Calculated properties

Rh2O3(II)-type indium sesquioxide (-1.5% (100) biaxial strain) was studied in PBE, where its strain energy per atom equals 4.459 meV atom⁻¹ and its average of the two in-plane principal stresses (tension taken as positive) equals -3.524 GPa.

Within r2SCAN, cadmium metastannate (#12) (uniaxially strained by +1.2% along [010]) is found to have a strain energy per atom of 1.039 meV atom⁻¹ and a uniaxial stress (+ tensile, − compressive) of 2.232 GPa.

Within LDA, InGaScAlO<sub>6</sub> (#8) (uniaxially strained by +3% along [010]) (remark: doubtful: it includes the strain energy of another functional's geometry) is found to have a strain energy per atom of 12.02 meV atom⁻¹.

Within SevenNet-0 (machine-learned potential), Ge3Si3N8 (C2) (-0.8% biaxial strain in the (001) plane) is found to have a strain energy per atom of 1.951 meV atom⁻¹ and an average of the two in-plane principal stresses (tension taken as positive) of -3.718 GPa.